Simulation summary

formula; space group; case; theory; remark; result
Ta5Cr; Cmmm; neutral Ta vacancy (site 1 of 3), 24-atom cell; DFT-HSE06; -; density of states within about 0.4 eV of the Fermi level 0.910 states/eV per atom
Ag2Ca3Ge4; C2/m; -; HISS; doubtful: the result may owe much to the strain of another method's geometry; density of states within about 0.4 eV of the Fermi level 0.281 states/eV per atom
CuAl2-type NiTa2; -; lithium incorporated on the nickel sublattice (LiNi), 12.5% Li; MN15-L; -; density of states within about 0.4 eV of the Fermi level 0.921 states/eV per atom
InAg2Au2; R3m; neutral gold-on-silver antisite (AuAg) (next to 9 Ag and 3 Au), 35-atom cell; DFT-PBEsol; -; density of states within about 0.4 eV of the Fermi level 0.319 states/eV per atom
ZrSi2; C2/c; bismuth incorporated on the silicon sublattice (BiSi) (next to 4 Si and 4 Zr), 1 in 20; DFT-r2SCAN; -; density of states within about 0.4 eV of the Fermi level 0.309 states/eV per atom
Ta3Ti2VC6; P-1; Nb substituting for Ta (site 2 of 2), 1 in 6; AM05; -; density of states within about 0.4 eV of the Fermi level 0.353 states/eV per atom
Ni2Sn; P63/mmc; Fe substituting for Ni (11-fold site), 1 in 24; DFT-r2SCAN; -; "density of states within about 0.4 eV of the Fermi level 0.594 states/eV per atom; spin polarisation near the Fermi level -5.49 %; net spin moment of the cell 2.518 μB; largest spin moment on one atom 2.452 μB"
Ru5Nb2Ta; Pbam; zirconium incorporated on the tantalum sublattice (ZrTa), 1 in 4; DFT-r2SCAN; -; density of states within about 0.4 eV of the Fermi level 0.535 states/eV per atom
Al4Cu3; R-3m; tin incorporated on the aluminum sublattice (SnAl) (next to 6 Al and 6 Cu), 25% Sn; r2SCAN+D3(BJ)-ATM; -; density of states within about 0.4 eV of the Fermi level 0.293 states/eV per atom
Zn3AuIr2; P4/mmm; -; optB86b-vdW; -; density of states within about 0.4 eV of the Fermi level 0.358 states/eV per atom
Ta5Ti; P21/m; tungsten incorporated on the titanium sublattice (WTi), 1 in 4; DFT-PBEsol; -; density of states within about 0.4 eV of the Fermi level 1.359 states/eV per atom
Al4Ga2N5As; Cm; sulfur incorporated on the nitrogen sublattice (SN) (site 2 of 5), 1 in 10; r2SCAN+D3(BJ); -; density of states within about 0.4 eV of the Fermi level 0.117 states/eV per atom
ZnPtSr2; Amm2; -; DFT-r2SCAN; -; density of states within about 0.4 eV of the Fermi level 0.532 states/eV per atom
WHfSi; Pnma; scandium incorporated on the hafnium sublattice (ScHf), 1 in 8; DFT (LDA); -; density of states within about 0.4 eV of the Fermi level 0.375 states/eV per atom
Ga2NiHf6; P-62m; zirconium incorporated on the hafnium sublattice (ZrHf) (14-fold site), 8.33% Zr; DFT-r2SCAN; doubtful: the cells may differ in a second way, such as a distortion that only some of them made, so their differences needn't come from the stated change; density of states within about 0.4 eV of the Fermi level 0.861 states/eV per atom
In2CoZr6; P-62m; -; DFT-PBEsol; -; density of states within about 0.4 eV of the Fermi level 1.121 states/eV per atom